I<sub>4</sub>BrF<sub>3</sub> in Imm2 | PBEsol+D3 | bulk modulus 22 GPa
SrCuP in P-6m2 | r2SCAN | bulk modulus 72 GPa
K<sub>2</sub>LiSb in F-43m | PBEsol (remark: doubtful: the cell is unstable against strain in DFT) | bulk modulus 20 GPa
InSc2Al2N5 in Imm2 | PBEsol | bulk modulus 163 GPa
NbIrAgPt in Pmmm | PBEsol | bulk modulus 248 GPa
Ba<sub>2</sub>Mg<sub>2</sub>Se<sub>3</sub>S in Pmm2 | PET-MAD-S 1.6 (machine-learned potential) | bulk modulus 46 GPa
Ti6CN5 in P-3m1 | PBEsol | bulk modulus 295 GPa
Ag<sub>2</sub>Ga<sub>2</sub>S<sub>3</sub>Te in C2 | revPBE0 | bulk modulus 51 GPa
VTaNbIr in F-43m | PBEsol | bulk modulus 248 GPa
Ni<sub>2</sub>SnIn in P4/mmm | PBEsol | bulk modulus 131 GPa
MgYPdCu in F-43m | PET-OMAD-S (machine-learned potential) | bulk modulus 83 GPa
MgSiO3 in R32 | rigid-ion Morse (force field) | bulk modulus 215 GPa; vs experiment: MgSiO3 (GdFeO3-type perovskite, Pnma): bulk modulus 254 GPa (isothermal, from high-pressure compression)
La2In2Se5S in Cm | rVV10 | bulk modulus 38 GPa
CsMgBeI<sub>5</sub> in P1 | PET-MAD-S 1.6 (machine-learned potential) | bulk modulus 8 GPa
Ca2LaO3 in P-3m1 | PBEsol | bulk modulus 120 GPa
Ca<sub>3</sub>Ag in P-6m2 | PBEsol | bulk modulus 22 GPa